Calculated properties

RPBE//rev-vdW-DF2 predicts that the reaction Ni(Me-amd)2* → Ni(CH3NC(CH3)NCH2)(Me-amd)* + H* on Ni/Si-terminated NiSi(111) precovered with 2.6 Si per nm² (1.54 nm² cell, Me-amd: N,N'-dimethylacetamidinate) (remark: the surface itself rearranges; the saddle has no imaginary mode on a rigid slab; DFT didn't follow the whole path) has an energy barrier for the surface reaction from the adsorbed initial state of 2.57 eV.
RPBE//rev-vdW-DF2 gives the reaction Ni(CH2CHCH2)(Cp)* → Ni(Cp)* + CH2CHCH2* on Si-terminated NiSi2(111) precovered with 2.6 N(CH3)2 per nm² (in-plane cell area 1.15 nm²) (remark: the reactant is unbound in this method, so this means little) an energy barrier for the surface reaction from the adsorbed initial state of 0.31 eV.
RPBE//rev-vdW-DF2 predicts that the reaction SiHCl3* → SiHCl2* + Cl* on Si-terminated PtSi(011) (axes b < a < c) precovered with 3.8 CH2CHCH2 per nm² (1.58 nm² cell) (remark: the barrier may be too high, as the path starts above the reactants' lowest state; the layer rearranges into a higher form than its reference, and a lower one may exist; DFT didn't follow the whole path; the reactant is unbound in this method, so this means little) has an energy barrier for the surface reaction from the adsorbed initial state of 2.23 eV.
RPBE//rev-vdW-DF2 gives the reaction Hf(CH3)2Cp2* → Hf(CH3)2(Cp)* + (Cp)* on Hf/N-terminated HfN(100) (remark: an adsorbed state has a lower form, perhaps behind a barrier; the saddle is mainly another motion than the bond's breaking; the reactant is unbound in this method, so this means little) an energy barrier for the surface reaction from the adsorbed initial state of 1.67 eV.